tetragonal Ni-Cu-Al compound Ni3CuAl2 (space group #123), (110) slab, 4.1 Å film by hybrid DFT (HSE06) => work function 4.70 eV
tetragonal yttrium rhodium silicide Y2RhSi2 (space group #127), (100) slab, 13.0 Å film by DFT (r2SCAN) => density of states within about 0.2 eV of the Fermi level 0.628 states/eV per atom
tetragonal cesium silver bromide Cs5AgBr4 (space group #139), (110) slab, 10.8 Å film by PBEsol+D3 => ionization potential 3.28 eV
orthorhombic Ta-W compound TaW3 (space group #71), (100) slab, 9.5 Å film by hybrid DFT (HSE06) => work function 4.18 eV
Ba2SrCaSeS3 (space group Pm) by PET-MAD-S 1.6 (machine-learned potential) => formation energy -2.43 eV/atom
monoclinic magnesium cadmium zinc telluride Mg2Cd2ZnTe5 (space group #8), antimony dopant on a tellurium site (site 1 of 5), 1 in 15 by PET-OMat-S (machine-learned potential) => substitution energy 1.88 eV
tetragonal titanium rhodium silicide TiRh2Si (space group #139), neutral antisite rhodium on the titanium sublattice, 32-atom cell by DFT (r2SCAN) => mean outward shift of the defect site's first shell of neighbours -0.007 Å, largest shift of a host atom 0.128 Å
orthorhombic Hf3Co4Ge2Si2 (space group #71) by DFT (PBEsol) => density of states within about 0.4 eV of the Fermi level 0.644 states/eV per atom